Calculated properties

We ran optB86b-vdW on trigonal Ge2SbAlTe5 (space group P3m1, #156) (remark: doubtful: the gap is so narrow that the bands may be crossed or inverted) and found that its computed smallest direct gap is 0.509 eV.
When K4ZnPAs (space group R3m) is calculated with r2SCAN, the computed band-gap energy is 1.22 eV.
When rhombohedral Y2ScAlN4 (space group R-3m, #166) (+1% biaxial strain in the (10-10) plane) is calculated with PET-OMat-S (machine-learned potential), the elastic strain energy is 2.383 meV/atom and the average in-plane normal stress (+ tensile, − compressive) is 3.059 GPa.
When cubic ZrNF (space group F-43m, #216) (-1% uniaxial strain along [001]) is calculated with GW (G0W0 from PBE), the computed smallest direct gap is 4.897 eV.